Within PBEsol, ZrO₂ (zirconium(IV) oxide) [P4₂/nmc] (+2% uniaxial deformation along [001], cell otherwise fixed) is found to have a lowest optical phonon at the zone centre (negative if imaginary) of 93.11 cm⁻¹.